DFT results

| crystal | system | method | remark | result |
|---|---|---|---|---|
| CHCHCHCHC* + O* → CCHCHCHC* + OH* step on the (0001) surface of Co | - | harmonic transition-state theory on RPBE//rev-vdW-DF2 | the program warned about an electronic state | log10(k_f/s⁻¹) at 200 °C, per site at unit coverages 3.5; log10(k_f/s⁻¹) at 300 °C, per site at unit coverages 5.2; log10(k_f/s⁻¹) at 400 °C, per site at unit coverages 6.5; log10 of the site-normalized backward rate constant in s⁻¹ at unit coverages, 300 °C 1.5 |
| the reaction SiH3Cl* → SiH3* + Cl* on Ni/Si-terminated NiSi(010) (axes b < a < c) | - | harmonic transition-state theory on r²SCAN+rVV10//rev-vdW-DF2 | the same calculation in rev-vdW-DF2 missed its lab check on barriers | 200 °C forward rate constant, log10(k/s⁻¹) 10.6; 300 °C forward rate constant, log10(k/s⁻¹) 10.9; 400 °C forward rate constant, log10(k/s⁻¹) 11.2; log10 of the probability of reaction per surface impingement from the gas at 300 °C 0.0 |
| Mo(CO)6(a) → Mo(CO)5(a) + CO(a) on the molybdenum (321) surface | - | harmonic transition-state theory on optB88-vdW//rev-vdW-DF2 | the same calculation in rev-vdW-DF2 missed its lab check on barriers; no saddle, as the path falls straight to the products | 200 °C forward rate constant, log10(k/s⁻¹) 9.4; 300 °C forward rate constant, log10(k/s⁻¹) 10.0; 400 °C forward rate constant, log10(k/s⁻¹) 10.5; log10 of the site-normalized backward rate constant in s⁻¹ at unit coverages, 300 °C 1.1; log10 of the probability of reaction per surface impingement from the gas at 300 °C 0.0 |
| reaction TiCpCl3* → Ti(cyclo[CCHCHCHCH])Cl3* + H* on Si-terminated C54-TiSi2(111) precovered with 8.8 Cl per nm² | surface cell area 1.36 nm² | harmonic transition-state theory on r²SCAN+rVV10//rev-vdW-DF2 | the same calculation in rev-vdW-DF2 missed its lab check on clean surfaces' barriers; the surface itself rearranges; the layer rearranges into a lower form than its reference; the barrier may be too high, as the path starts above the reactants' lowest state; counts from the reactant's rearranged layer; the top may be too high, as its layer is in a higher form than the reactant's; the search may have missed a lower arrangement of the layer; may include a further rebuilding of the surface; may be too fast, as any rise to the separated fragments isn't counted | 200 °C forward rate constant, log10(k/s⁻¹) -15.4; 300 °C forward rate constant, log10(k/s⁻¹) -10.6; 400 °C forward rate constant, log10(k/s⁻¹) -7.2 |